Computed values

crystal & space group & method & remark & E$_f$ [eV/atom] \\
\hline
trigonal PbSi$_3$C$_2$Ge$_2$ & P3m1 & DFT (PBE) & doubtful: it includes the strain energy of another functional's geometry & 0.24 \\
BaZrTe3 & Pnma & r2SCAN meta-GGA & - & -1.48 \\
orthorhombic AuCoMn$_2$P$_2$ & Pmn2$_1$ & PW91 & doubtful: it includes the strain energy of another functional's geometry & -0.08 \\
tetragonal Cu$_3$Co$_3$Sb$_2$ & P-4m2 & DFT (PBEsol) & - & 0.15 \\
Ge7Si3 & R3m & PET-MAD-S 1.6 (machine-learned potential) & - & 0.01 \\
rhombohedral HfTi$_2$BaO$_6$ & R32 & DFT (PBEsol) & - & -3.00 \\
orthorhombic HgCd$_2$MgSe$_4$ & Amm2 & DFT (PBE) & - & -0.67 \\
HgSc2S4 & P-42m & DFT-LDA & doubtful: it includes the strain energy of another functional's geometry & -1.35 \\
orthorhombic ZnTaScAs & Pmmn & DFT-LDA & doubtful: it includes the strain energy of another functional's geometry & -0.36 \\
LaTlSSe & R3m & DFT (PBE) & - & -1.49 \\
rhombohedral InAg & R-3m & DFT (PBE) & - & 0.02 \\
orthorhombic SnCu$_6$Si & Pmm2 & PET-MAD-S 1.6 (machine-learned potential) & - & 0.00 \\